DFT results

crystal	space group	case	measured	method	remark	result
W$_{2}$TiRuO$_{8}$	Pm	-	-	DFT (LDA)	-	DOS near E$_{F}$ (about ±0.4 eV) 0.431 states/eV per atom
cubic SrRuO$_{3}$	Pm-3m	-	SrRuO3 (perovskite, Pnma): ordered moment = 1.4 μB (for Ru, neutron diffraction)	DFT-PBEsol	-	electronic density of states at the Fermi level N(E$_{F}$) 0.572 states/eV per atom; spin polarization ratio near the Fermi energy 8.64 %; highest spin moment of any atom 0.925 μ_B
Pb2ZrTiO6	Amm2	-	-	hybrid DFT (HSE06)	-	calculated minimum direct band gap 3.900 eV
Be$_{4}$ReGa	F-43m	-	-	AM05	-	mean atomic volume 9.8 Å^3/atom
CoCuC$_{2}$	Amm2	under an applied pressure of 3 GPa	-	DFT-PBE	doubtful: the run may have ended in a false, metastable or unconverged electronic or spin state	lattice parameter a 2.514 Å; length of lattice vector b 3.765 Å; lattice parameter c 7.070 Å; mass density 7.270 g/cm^3; average nearest-neighbor distance 1.719 Å; minimum first-shell coordination distance d$_{min}$ of C 1.468 Å
Li$_{2}$MgNb$_{2}$O$_{7}$	I4/mmm	-	-	DFT-PBEsol	-	formation energy from the elements -2.51 eV atom⁻¹
L11 PtCu	R-3m	(0001)-plane biaxial strain: -1%	-	DFT-PBE	-	calculated energy gap 0.00 eV
Cd2SeTe	R3m	-2.4% biaxial strain in the (0001) plane	-	DFT-PBEsol	doubtful	E$_{strained}$ − E$_{unstrained}$ 9.384 meV atom⁻¹
ordered Mg$_{0.2}$Zn$_{0.8}$O	I-4m2	(110) in-plane biaxial strain of +3%, no out-of-plane cell relaxation	-	WC	-	harmonic mean of the directional hole effective masses 0.550 m₀
hexagonal CdTe	-	-	CdTe (F-43m): shear modulus = 14.2 GPa, Young's modulus = 36.5 GPa (polycrystal, 298 K, hot-pressed)	PBEsol+D3(BJ)	-	G$_{H}$ 9.35 GPa; polycrystalline Young's modulus (Hill) 26.33 GPa; stiffness matrix element C11 60.50 GPa; stiffness matrix element C12 46.67 GPa; stiffness matrix element C13 35.63 GPa
La$_{2}$TiBiO$_{6}$	P4/mmm	under an applied pressure of 5 GPa	-	DFT-PBEsol	-	lattice parameter a 4.155 Å; lattice parameter c 8.130 Å; mass density 7.461 g/cm^3; average nearest-neighbor distance 2.137 Å; average Bi-site bond length (6 nearest neighbors) 2.125 Å
YIn$_{2}$AlO$_{6}$	R3	+0.8% uniaxial deformation along [0001]	-	DFT (r2SCAN)	-	E$_{strained}$ − E$_{unstrained}$ 0.405 meV atom⁻¹; axial stress under uniaxial loading (tensile positive) 1.580 GPa
ordered Hf$_{0.25}$Zr$_{0.75}$Se$_{2}$	Amm2	-	-	DFT-PBEsol	-	formation energy from the elements -1.08 eV atom⁻¹
Zr$_{3}$Se$_{2}$S$_{4}$	P-1	-	-	r2SCAN+D3(BJ)	-	harmonic mean of the directional hole effective masses 0.727 m₀
ordered Ta$_{0.5}$Nb$_{0.5}$P	P3m1	-	-	vdW-DF-cx	-	calculated energy gap 0.00 eV
AuO$_{2}$	Cmcm	(001)-plane biaxial strain: +1.5%	-	DFT (LDA)	doubtful: it relaxed to a cell whose proportions differ from the given one's by over 8%	E$_{strained}$ − E$_{unstrained}$ 4.414 meV atom⁻¹; mean in-plane stress σ$_{∥}$ (positive = tensile) 4.007 GPa